Formula & Case & Theory & Remark & Result \\
\hline
Σ43 (556)[1-10] symmetric tilt grain boundary in bcc Nb & - & RPBE & not checked against measurements; a lower structure may exist & work of separation 3.20 J/m² \\
bare Mo(110) & reaction ZnEt2 → ZnEt* + Et* (ZnEt2 = diethylzinc) at a full inhibitor layer of (dimethylamino)trimethylsilane (bound by SiMe3(NMe2) → SiC5H14N* + ½ H2; 2.0 per nm²), less one molecule per cell,, 1.54 nm² cell, gas at 10 Pa & transition-state theory on r2SCAN+rVV10 & not checked against measurements; from a constrained structure, not a true saddle; with estimated vibrations & log10 of the net rate per site in s⁻¹, ignoring competing reactions (150 °C) 4.4; log10 of the net rate per site in s⁻¹, ignoring competing reactions (250 °C) 4.3; log10 of the net rate per site in s⁻¹, ignoring competing reactions (350 °C) 4.3 \\
clean (110) facet of rutile-structured TiO$_{2}$ & etch step CH2F2(g) → CH2F (on 1 O and 1 Ti) + F (on 1 Ti) (CH2F2 breaking its C-F bond), cell area 1.15 nm² & r2SCAN+rVV10 & sensitive to the slab's thickness & Bader charge of the reacting Ti atom at the transition state 2.39 e; Bader charge of the reacting O atom at the transition state -1.08 e; Bader charge of the reacting C atom at the transition state 0.92 e; Bader charge of the reacting F atom at the transition state -0.65 e \\
unsupported (100) nanosheet comprising 6 cationic layers of antipolar Pbca-HfO$_{2}$ & 1 adsorbed HCl per face per 26 Å² surface unit cell, indices based on a 10.0 × 5.2 × 5.0 Å unit cell & r2SCAN+rVV10 & the same calculation in HSE06 missed its lab check; sensitive to the arrangement of H; the k-mesh can miss a band edge & ionisation energy (from the bulk band edge, mean of both faces) 8.65 eV \\
(110) surface of ZnF$_{2}$ & reaction Zn(acac)2* → Zn vacancy + Zn(acac)2(g) at a top Zn atom (originally bonded to 5 F), cell area 1.65 nm² & rev-vdW-DF2//r2SCAN+rVV10 & not checked against measurements; a state may be metastable; crowded by its periodic images & desorption energy of the etch product 2.08 eV \\
Cl on O's site in amorphous InGaZnO4 & Fermi level at the conduction band minimum, against ½Cl2 and ½O2 & HISS & a learned potential made the glass; not checked against measurements & standard deviation over sites of the formation energy (charge +1) 0.65 eV \\
iPr-dad adsorbed on Al/Co-terminated CoAl(110) & iPr-dad: 1,4-diisopropyl-1,4-diazabutadiene & detailed balance with unit sticking on optB88-vdW//rev-vdW-DF2 & the same calculation in rev-vdW-DF2 missed its lab check on binding energies & log10 of the desorption rate constant in s⁻¹ (200 °C) -13.6; log10 of the desorption rate constant in s⁻¹ (300 °C) -7.8; log10 of the desorption rate constant in s⁻¹ (400 °C) -3.7 \\
beta-Si$_{3}$N$_{4}$ & interstitial C, charge 0, spin 1, about Cs symmetry, nucleus: Si with 3 N at 1.71 to 1.74 Å and 1 C at 1.86 Å, 2.35 Å from the atom with the most spin & HSE06 & the isotropic part lacks core polarization & isotropic ²⁹Si hyperfine coupling a -41.8 MHz; axial ²⁹Si hyperfine coupling b (A∥ = a + 2b) -3.68 MHz \\
Pca2_1 HfO$_{2}$:(Gd,Sc) with 3.12% Gd and 3.12% Sc on the cation sublattice and 1.56% charge-compensating V_O on the O sublattice & σ = 0, Hf$_{30}$GdScO$_{63}$ SQS (one configuration), monodomain, direction 1 = longest axis, direction 3 = +P defined from the fluorite structure & r2SCAN & not checked against measurements & piezoelectric constant d33 -1.5 pm/V; piezoelectric constant d31 -3.4 pm/V; piezoelectric constant d32 -1.6 pm/V; piezoelectric constant d15 -3.1 pm/V; piezoelectric constant d24 7.0 pm/V; piezoelectric constant d33,f of a clamped film (along c) -2.94 pm/V \\
(2,4-dimethylpentadienyl)(ethylcyclopentadienyl)ruthenium adsorbed on Si(100)-(2×1), with one OH and one H on each dimer, and every OH on the same side of the row & associative (non-dissociative) adsorption at 0.85 nm⁻² & RPBE-D3//r2SCAN+rVV10 & not checked against measurements & adsorption energy (negative if bound) -0.86 eV \\
Ge–O hydrolysis (cluster: GeCl$_{2}$(OH)-OGeH$_{3}$, model for: GeO$_{2}$, reagent and solvent: water) & neat H₂O, associative path, 3 added explicit H₂O & ωB97M-V/SMD//B3LYP-D4 & this method missed its lab check & electronic energy of the third intermediate relative to the separated reactants (adduct) -38.4 kJ/mol; electronic energy of the fourth transition state relative to the separated reactants (Ge-O breaks) -21.6 kJ/mol; electronic energy of the product complex relative to the separated reactants -32.5 kJ/mol \\
reaction Ti(N(CH3)2)2* → Ti(CH3NCH2)(N(CH3)2)* + H* on Si-terminated C54-TiSi2(111) & - & rev-vdW-DF2 & the barrier may be too low, as DFT didn't follow the whole path & C-H distance in the transition state (breaking bond) 1.65 Å; magnitude of the transition state's imaginary frequency (rigid slab) 975 cm-1; net Bader charge on the adsorbate in the transition state -0.55 e; zero-point correction to the forward barrier -0.16 eV \\
the reaction cyclo[CH2CH2CH2CH2CH2]* → cyclo[CH2CH2CH2CH2CH]* + H* on Al/Ni-terminated NiAl(110) & - & harmonic transition-state theory on r2SCAN+rVV10//rev-vdW-DF2 & the same calculation in rev-vdW-DF2 missed its lab check on barriers & log10 of the forward rate constant in s⁻¹ (200 °C) 0.3; log10 of the forward rate constant in s⁻¹ (300 °C) 2.3; log10 of the forward rate constant in s⁻¹ (400 °C) 3.8; log10 of the backward rate constant in s⁻¹ (300 °C, per site at unit coverages) 7.7; log10 of the reaction probability per collision from the gas (300 °C) -9.8 \\
surface reaction NO(ads) → N(ads) + O(ads) on Ru(10$\bar{1}$1) & - & harmonic transition-state theory on r2SCAN+rVV10//rev-vdW-DF2 & the same calculation in rev-vdW-DF2 missed its lab check on barriers & log10 of the forward rate constant in s⁻¹ (200 °C) 11.2; log10 of the forward rate constant in s⁻¹ (300 °C) 11.6; log10 of the forward rate constant in s⁻¹ (400 °C) 11.8; log10 of the backward rate constant in s⁻¹ (300 °C, per site at unit coverages) -9.5 \\
wurtzite-type AlN with lanthanum substituted on 8.33% of the cation sites & 0 GPa, one Al$_{44}$La$_{4}$N$_{48}$ quasirandom supercell, lowest of the unconstrained ferroelectric switching paths found, 48 formula units & HSE06 on r2SCAN+rVV10 geometries & - & theoretical band gap (at the transition state) 4.05 eV \\
hydroxylated α-Al$_{2}$O$_{3}$(0001) termination with 15.3 μ-OH/nm² & C atom (in C13H17HfO; bonded to H, 2 C and Hf; C-C 1.41 to 1.42 Å, C-Hf 2.55 Å; one of 4 alike) of the adsorbed product of the step O-H* + Hf(MeCp)2Me(OMe) → O-Hf(MeCp)2(OMe)* + CH4, adsorption density 0.73 nm⁻² & PBEsol ΔSCF on r2SCAN+rVV10 geometries & its lab check passed, but had no case like this; the product may have lower forms & core-level C 1s binding energy (from the vacuum level of the adsorbate-free surface, calibrated to one measured line) 288.22 eV \\